compound, case, method, Al-N distance to the leaving ligand in the reactant [Å], total Wiberg-Mayer bond order to the leaving ligand, relaxed force constant of the bond that breaks [N/m], Bader charge on the leaving ligand in the reactant [e], electronic dissociation energy to unrelaxed fragments [kJ/mol]
gas-phase reaction Al(NMe2)3 → Al(NMe2)2 + NMe2, -, PBE0-D3(BJ), 1.777, 0.85, 375, -0.81, 379
the gas-phase reaction Al(hmds)3 → Al(hmds)2 + hmds, hmds: bis(trimethylsilyl)amido, PBE0-D3(BJ), 1.808, 0.80, 309, -0.82, 503
gas-phase reaction AlCl2(NHiPr) → AlCl2 + NHiPr, -, PBE0-D3(BJ), 1.746, 0.94, 429, -0.77, 418
the gas-phase reaction AlMe3(NCMe) → AlMe3 + MeCN, NCMe: acetonitrile, PBE0-D3(BJ), 2.058, 0.42, 79, -0.01, 94